DFT results

Formula, Space group, Method, Direct absorption onset at α = 1 μm⁻¹ [eV], Theoretical excess of the optical onset over the energy gap [eV], Direct absorption onset at α = 10 μm⁻¹ [eV], Absorption coefficient at 589 nm from direct transitions [per μm], Ideal PCE at 0.5 μm absorber thickness (direct transitions only) [%]
C6H6ClNO2, P21/m, r2SCAN+rVV10 shifted to the HSE06 gap, 3.77, 0.08, 5.10, 0.00, 0.3
monoclinic BaW₂TeO₉, "P2₁, #4", r2SCAN shifted to the HSE06 gap, 4.77, 0.14, 4.83, 0.00, 0.0